Simulation summary

Mg₂PdSi₂ (magnesium palladium silicide) [P4/mbm] | r2SCAN | DOS within ~0.2 eV of E_F: 0.295 states/eV per atom